N on Si's site with added H near the interface of HfO2/SiO2 on Si0.75Ge0.25(001) strained to Si, interface 1 (upper (001) face of Si0.75Ge0.25 under SiO2), 2.7 Å into Si0.75Ge0.25 by DFT-r2SCAN (remark: one site in one model; not checked against measurements) -> reaction energy ΔE of passivation by atom exchange with H2 molecules, for a Fermi level in the middle of the Si0.75Ge0.25 band gap (ΔE < 0 if exothermic) -0.78 eV